Computed values

Ge4TeS3Se4 [P1] by rev-vdW-DF2 (remark: doubtful: the cell and its end members may not have kept one structure) -> mixing enthalpy with respect to P21/c GeSSe and P21/c GeTeSe 12.59 meV per atom
Ge4Te3SSe4 [P1] by PET-MAD-S 1.6+D3(BJ) (machine-learned potential) (remark: doubtful: the cell and its end members may not have kept one structure) -> mixing enthalpy with respect to P21/c GeSSe and P21/c GeTeSe 6.386 meV per atom